Calculated properties

reduced-density amorphous InGaZnO₄ (ρ = 5.24 g cm⁻³), O atom (bonded to 1 In, 1 Ga and 1 Zn; 3.19 Å from the defect) at an O vacancy (charge 0; the missing O was bonded to 1 Ga and 2 Zn; nearest metals Ga at 1.6 Å, Zn at 1.7 Å, Zn at 2.1 Å, Zn at 2.9 Å and Ga at 3.0 Å); LAK on r2SCAN geometries (remark: such values missed their lab check; a learned potential made the glass; includes a lasting rearrangement of the glass); quadrupole coupling C_Q of ¹⁷O 3.72 MHz